Computed values

* W substituting for Si at the (114)[1-10] symmetric tilt grain boundary in C11b MoSi2, substituting for Si 0.2 Å from the boundary plane, one solute atom per 0.81 nm²: r²SCAN (remark: not checked against measurements) E_seg relative to a substitutional site in bulk MoSi2 (negative if bound) -2.86 eV
* Cu-for-Si substitution at the CSL interface of tetragonal MoSi2(110) and WC-type TaN(0001) (Ta-terminated), one solute atom per 0.71 nm², matched at 4:9 surface cells, rotated by 0.1°, TaN strained by 2.8% and 2.5%: RPBE (remark: not checked against measurements; an idealized interface, with no sites tried inside the TaN) impurity segregation energy at the most favourable site with respect to a substitutional lattice site in bulk MoSi2 (negative = exothermic) -0.97 eV
* Si_Mo substitution at the coincidence-site-lattice interface between tetragonal MoSi2(110) and β-Si3N4(0001), one antisite atom per 0.53 nm², matched at 3:1 surface cells, rotated by 29.9°, Si3N4 strained by 3.1% and 2.8%: RPBE (remark: not checked against measurements; an idealized interface, with no sites tried inside the Si3N4; the two sides sheared, so it depends on the coverage) impurity segregation energy at the most favourable site with respect to a substitutional lattice site in bulk MoSi2 (negative = exothermic) -3.91 eV
* S substituting for Mo at the coincidence interface of tetragonal MoSi2(110) with TiN(001), one solute atom per 1.06 nm², matched at 6:12 surface cells, rotated by 1.7°, TiN strained by 2.7% and -3.8%: RPBE (remark: not checked against measurements; an idealized interface, with no sites tried inside the TiN; the solute relaxes over 1 Å off that site) impurity segregation energy at the most favourable site with respect to a substitutional lattice site in bulk MoSi2 (negative = exothermic) -3.61 eV